{"compound": "IrGa2", "space_group": "P-62m", "method": "HISS", "density of states within about 0.4 eV of the Fermi energy [states/eV per atom]": 0.191}
{"compound": "RbCsTeSe", "space_group": "P3m1", "method": "DFT-r2SCAN", "unit cell dimension a [angstrom]": 5.760, "unit-cell edge length c [angstrom]": 6.484}
{"compound": "Nb3Au2", "space_group": "I4/mmm", "system": "Ru substituting for Au, 1 in 10", "method": "DFT-HSE06", "density of states within about 0.4 eV of the Fermi energy [states/eV per atom]": 0.513}
{"compound": "CrIr", "space_group": "P-6m2", "system": "(11-20) surface, 9.3 Å film", "method": "DFT-r2SCAN", "remark": "doubtful: the cells may be in different spin or electronic states, so their differences needn't come from the stated change", "average nearest-neighbour interatomic distance [angstrom]": 2.446, "geometric slab thickness excluding atomic radii [angstrom]": 7.885, "minimum distance between any two atoms [angstrom]": 2.311}